Calculated properties

Task: estimate the B3LYP-D4/C-PCM with no outer waters result for aqueous [Ni(NH3)4(H2O)2]³⁺ (octahedral, doublet).
Answer: Ni-NH3 coordination bond length 1.950 Å and distance between nickel and the coordinated water oxygen 2.187 Å